Calculated properties

Within GAM, the (10-10) facet of ZnCdMgSe3 in P6_3mc (7.2 Å thick) is found to have a calculated band gap Eg of 1.8 eV.
Within HISS, the (100) surface of LaRh2P2 in P4/nmm (12.5 Å film) is found to have a calculated band gap Eg of 0.0 eV.
The (11-20) surface of NiPt in P3m1 (8.0 Å film) was studied in MGGAC, where its calculated band gap Eg equals 0.0 eV. As measured, bulk Pt0.5Ni0.5 (alloy, disordered fcc, Fm-3m) has a band gap of 0 eV (a metal, no gap).
Within HSE06 hybrid DFT, Sn3In5Au2Cu2 in Fmm2 is found to have a calculated band gap Eg of 0.0 eV.
Within r2SCAN+rVV10, a freestanding sheet of SnGeSSe3 in Cm (2 monolayers) is found to have a calculated band gap Eg of 0.4 eV.
The (110) facet of Ru2V3 in P4/mmm (6.3 Å thick) was studied in r2SCAN+rVV10, where its calculated band gap Eg equals 0.0 eV.
Within HSE06 hybrid DFT, InAlHf6P2 in Amm2 is found to have a calculated band gap Eg of 0.0 eV.
Na2AgTl3S6 in C2/m was studied in HSE06 hybrid DFT, where its calculated band gap Eg equals 1.0 eV.
The (110) surface of Zr2InAl in Pmmm (7.5 Å film) was studied in SG4, where its calculated band gap Eg equals 0.0 eV.
Within HISS, Rh5Nb in Cmmm is found to have a calculated band gap Eg of 0.0 eV.
The (001) surface of HfCoSi in Pnma (14.0 Å film) was studied in HSE06 hybrid DFT, where its calculated band gap Eg equals 0.0 eV.
Within r2SCAN meta-GGA, the (010) surface of BaSnS3 in Pnma (5.9 Å film) is found to have a calculated band gap Eg of 2.2 eV.
Within HSE06 hybrid DFT, the (11-20) facet of HgCd4STe4 in R3m (9.0 Å thick) is found to have a calculated band gap Eg of 1.9 eV.
The (001) facet of AuNbTi in P4/nmm (9.2 Å thick) was studied in DFT (PBEsol), where its calculated band gap Eg equals 0.0 eV.
The (11-20) facet of RhTeS2 in R-3m (3.5 Å thick) was studied in DFT (PBEsol), where its calculated band gap Eg equals 0.0 eV.
Within rev-vdW-DF2, YScPt in P-62m is found to have a calculated band gap Eg of 0.0 eV.
TaTi2Si5Ge in P1 was studied in HSE03, where its calculated band gap Eg equals 0.0 eV.
Within HSE06 hybrid DFT, the (100) facet of Mn2CrSrF8 in Cmmm (3.5 Å thick) (remark: not the ground state) is found to have a calculated band gap Eg of 0.5 eV.
Within HISS, the (110) facet of AlIn2As3 in C222_1 (16.9 Å thick) is found to have a calculated band gap Eg of 1.6 eV.
Within DFT (PBEsol), the (001) facet of Rh2Ir in I4_1/amd (5.7 Å thick) is found to have a calculated band gap Eg of 0.0 eV.
Within HSE06 hybrid DFT, the (10-10) facet of Ag3CaSr2 in P-3m1 (13.9 Å thick) is found to have a calculated band gap Eg of 0.0 eV.
Within HSE12s, the (11-20) facet of Zn2PdBa in R3m (4.4 Å thick) is found to have a calculated band gap Eg of 0.0 eV.
Within HSE06 hybrid DFT, SrBaNCl in R3m is found to have a calculated band gap Eg of 2.5 eV.
Within HSE06 hybrid DFT, the (11-20) facet of LaCsSTe in R3m (11.2 Å thick) is found to have a calculated band gap Eg of 2.4 eV.